The reaction Si-C + H2O → Si-OH + H-C of one molecule with one Si-C bond in a-SiCN:H (21 at.% H, Si46N32C26H28) (at a representative 2.08 Å Si–C bond, attacked Si coordinated by 1 H, 1 N and 2 C, leaving C by 1 H and 3 Si at 93°, 120° and 138° to the bond) was studied in r2SCAN+rVV10 (remark: the glass is a bond-switching model; other bonds change too; this glass's gap and easiest reactions may be those of defects), where its zero-point energy correction to the reaction energy (relative to the free gas and the empty glass) equals 0.16 eV.